Computed values

| Compound | Space group | Case | Theory | Result |
|---|---|---|---|---|
| monoclinic TiRuO4 | P2_1/c, no. 14 | under +2.25% shear between [001] and [010] | DFT (PBEsol) | mean distance to the nearest neighbour 1.961 Å; shortest distance from Ti to its first shell of neighbours 1.958 Å; longest distance from Ti to its first shell of neighbours 2.043 Å |
| ordered W0.5Mo0.5Te2 | - | ultrathin sheet, biaxial strain ε∥ = +2.4% | DFT (PBEsol) | mean distance to the nearest neighbour 2.737 Å; height between the outermost atoms 4.084 Å; shortest distance from W to its first shell of neighbours 2.694 Å; longest distance from W to its first shell of neighbours 2.897 Å |
| rhombohedral Rb2Cs2PBr | R-3m, no. 166 | lattice fixed to that of Rb2Cs2PCl | DFT (PBE) | mean distance to the nearest neighbour 3.452 Å; mean distance from the Br site to its 8 nearest neighbours 3.771 Å |
| monoclinic ordered Hf0.5Zr0.5SiO4 | Pm, no. 6 | lattice fixed to that of HfZrTi2O8 | DFT (PBE) | mean distance to the nearest neighbour 1.781 Å; mean distance from the Si site to its 5 nearest neighbours 1.788 Å |